Computed values

## BaHg2Sb2 (space group P-3m1)
r²SCAN results
mean atomic volume: 33 Å^3/atom